Calculated properties

## amorphous In-Ga oxide (In:Ga = 2:1), O atom (bonded to 2 In and 1 Ga; 3.35 Å from the defect) at an O vacancy holding one H (charge -1; as H on metal; the missing O was bonded to 3 In and 1 Ga; nearest metals In at 1.7 Å, Ga at 2.2 Å, In at 2.2 Å, Ga at 2.5 Å and Ga at 3.5 Å)
LAK on r2SCAN geometries results
remark: such values missed their lab check; a learned potential made the glass; metals trap two of the electrons, and in HSE06 such forms are almost never as stable as charge +1
¹⁷O quadrupole coupling C_Q (eQV_zz/h): 4.30 MHz

## amorphous InGaZnO$_4$, Zn atom (neighbours O at 1.90, 1.96 and 2.02 Å; nearest metal In at 3.03 Å; 1.89 Å from the defect) at an O vacancy (charge +1; the missing O was bonded to 2 In and 2 Zn; nearest metals Zn at 1.9 Å, In at 2.1 Å, In at 2.4 Å, Ga at 3.0 Å and Zn at 3.4 Å)
HSE06 on r2SCAN geometries results
remark: a learned potential made the glass; it may ionize in a larger cell; this form is never the stable one in HSE06
integrated s spin density within the atom's PAW sphere: 0.045 electrons
p-projected spin density integrated over the atomic PAW sphere: 0.042 electrons
d spin density integrated over the atom's PAW sphere: 0.007 electrons

## wurtzite AlN [P63mc], P on Al's site, with the pure elements as reservoirs
r2SCAN with HSE06 band edges results
remark: not checked against measurements
defect formation enthalpy with the Fermi energy at midgap: 3.47 eV
lowest-formation-energy charge state at midgap: 2 e

## monoclinic P21/c Hf$_{0.5}$Zr$_{0.5}$O$_2$ with 6.25% anion-site N doping and 3.12% of O sites vacant for charge compensation, fully relaxed, single Hf$_{16}$Zr$_{16}$O$_{58}$N$_4$ SQS
r2SCAN+rVV10 results
calculated density: 7.882 g cm⁻³
effective polar-mode frequency: 354 cm^-1

## gas-phase reaction Mo(CO)5(PH3) → Mo(CO)4(PH3) + CO
CCSD(T)//PBE0-D3(BJ) results
bond dissociation energy at 298 K (as an enthalpy): 160.1 kJ/mol

## Zr-for-Al substitution at the (21$\bar{3}$0) 180° domain wall of wurtzite-structure AlN, kinked IDB*, kink spacing 2½ cells, migrating by kink motion, charge state +1, one defect per 82 Å² of wall
r2SCAN+rVV10 results
remark: not checked against measurements; uncorrected for its images' field, which can attract the wall
defect–wall interaction energy, with attraction counted as positive: 0.052 eV
absolute difference in defect energy between the two domains: 0.000 eV

## disordered RuO$_2$ layer on Ru(0001), with 3.8 OH per nm² (a model of ruthenium's native oxide), HfCl4 adsorbed, 1.57 nm² supercell
r2SCAN+rVV10 results
remark: not checked against measurements; includes a change of the surface's moments; one patch of a glass that a learned potential made
molecular E$_{ads}$, negative for exothermic adsorption: -2.47 eV

## gas-phase reaction AlHCl2 → AlCl2 + H
CCSD(T)//PBE0-D3(BJ) results
remark: not checked against measurements
bond dissociation energy at 298 K (as an enthalpy): 353.7 kJ/mol

## a-SiO$_2$ (4.1 OH/nm²), reaction O-H* + InCp → O-In* + CpH (InCp = (cyclopentadienyl)indium) at a full inhibitor layer of (dimethylamino)trimethylsilane (bound by SiMe3(NMe2) + H* → SiC3H9* + C2H7N; 2.8 per nm²), 1.45 nm² supercell
optB88-vdW//r2SCAN+rVV10 results
remark: not checked against measurements; one patch of a glass that a learned potential made; the slab has a lower form
saddle-point energy relative to the isolated reactants: 0.95 eV
transition-state energy relative to the adsorbed state: 1.54 eV
shift of the transition-state energy by the inhibitor, inhibited less uninhibited surface, each at its best site: 1.15 eV
ΔE, separated reactants → adsorbed products: -0.32 eV
reaction energy including product desorption, relative to the separated reactants: 0.05 eV

## bare NiAl(110), surface Al atom (bonded to 6 Ni and 2 Al, and to Cl of the adsorbate; 0.2 Å above the adsorbate-free surface's top heavy atom) beside intact adsorbed AlMe2Cl, coverage 1.08 per nm²
r2SCAN ΔSCF on r2SCAN+rVV10 geometries results
remark: its lab check passed, but had no case like this; its calibration, in a metal, may not carry over
aluminum 2p3/2 electron binding energy below the Fermi level after calibration against a single experimental peak: 72.88 eV

## cyclo[C(CH$_3$)N(CH$_3$)SiHN(CH$_3$)]* → cyclo[C(CH$_3$)N(CH$_3$)SiN(CH$_3$)]* + H* on Ir(111)
harmonic transition-state theory on RPBE//rev-vdW-DF2 results
log10 of the forward rate constant in s⁻¹ at 200 °C: 1.5
log10 of the forward rate constant in s⁻¹ at 300 °C: 3.6
log10 of the forward rate constant in s⁻¹ at 400 °C: 5.1
log10(k$_{rev}$/s⁻¹) at 300 °C, per site at unit coverages: 5.5

## Cu6 cluster on H-terminated Si(110) (one H per top Si atom), most stable configuration found, no reaction with the surface
PBEsol results
remark: the same calculation in r2SCAN+rVV10 missed its lab check; a larger cell may hold a lower, longer shape; rests on an intact structure that is metastable against reacting with the surface
energy per atom to break the cluster up completely into isolated adatoms on the surface: 0.61 eV
E$_{detach}$ (one atom to an isolated adatom): 1.96 eV
formation energy per atom with respect to bulk metal: 1.33 eV
binding energy per atom relative to free atoms (positive = bound): 2.74 eV
reaction energy for dissociation into adsorbed fragments of 4 and 2 atoms: 1.67 eV